DFT results

| Formula | Method | Remark | Upper bound on log10(k_∞/cm³ molecule⁻¹ s⁻¹) at 100 °C | Upper bound on log10(k_∞/cm³ molecule⁻¹ s⁻¹) at 200 °C | Upper bound on log10(k_∞/cm³ molecule⁻¹ s⁻¹) at 300 °C | Upper bound on log10(k_∞/cm³ molecule⁻¹ s⁻¹) at 400 °C |
|---|---|---|---|---|---|---|
| ligand-exchange pathway from RhCl(PF3)2 + AlI3 to RhI(PF3)2 + AlClI2 in the gas phase | collision theory for hard spheres 5 Å across | not checked against measurements; no saddle was found, and the real rate may be far lower; the pair may be trapped as a complex | -9.8 | -9.7 | -9.7 | -9.7 |